DFT results

CHf3N2SiZr [Pm, #6] ((1,1) superlattice) was studied in GGA-PBEsol, where its mean distance from C to its 6 nearest neighbours equals 2.368 Å and its mean distance from Si to its 6 nearest neighbours equals 2.509 Å.

Within GGA-PBEsol, C2Hf3N2Zr [Pm, #6] is found to have a mean distance from C to its 6 nearest neighbours of 2.276 Å.

CNNbTa [Pmm2, #25] ((2,2) superlattice) was studied in r²SCAN, where its mean distance from C to its 6 nearest neighbours equals 2.244 Å.

Within r²SCAN, CMo2NRuTi [Pmm2, #25] ((2,2) superlattice) is found to have a mean distance from C to its 6 nearest neighbours of 2.101 Å.